Calculated properties

interstitial H near the interface of SiO₂ on the polar faces of GaN, 3.4 Å into the amorphous SiO2 from interface 2, the N face, (000-1), of GaN against SiO2, bonded to 1 O at charge +1, bonded to 1 Ga at charge -1 | r²SCAN (remark: one site in one model; shallow levels aren't counted) | charge state stable throughout the band gap of GaN: 1 e
gas-phase formation of SiH(CH₃)₂(NHNH₂) and CH₄ from SiH(CH₃)₃ and N₂H₄ by protonolysis | r2SCAN-D4//ωB97X-D3(BJ) | reaction enthalpy ΔHr (298 K): -60.0 kJ mol⁻¹
gaseous HfCl3(NCO), name: trichloro(isocyanato)hafnium | binary-encounter-Bethe (BEB) theory on Hartree-Fock orbitals with an ωB97M-V threshold (remark: not checked against measurements; Hartree-Fock's electronic state may differ from DFT's) | total cross section for ionization by electron impact at 100 eV: 15.7 Å² | total cross section for ionization by electron impact at 200 eV: 12.7 Å² | total cross section for ionization by electron impact at 500 eV: 7.52 Å² | total cross section for ionization by electron impact at 1000 eV: 4.58 Å²
Cu vacancy on Al/Cu-terminated D513 Cu2Al3(11-20), ideal cut | r²SCAN (remark: not checked against measurements; this ideal face wouldn't be stable in equilibrium) | E_form^eff (T = 300 °C, vs. bulk crystal at exact stoichiometry): 0.48 eV